With r2SCAN, we obtain for SbGaO3 in R3m a ΔHf of -1.69 eV atom⁻¹.
With PBEsol+D3, we obtain for tetragonal Cu2CdPbTe4 in No. 121 (remark: doubtful: it includes the strain energy of another functional's geometry) a ΔHf of -0.07 eV atom⁻¹.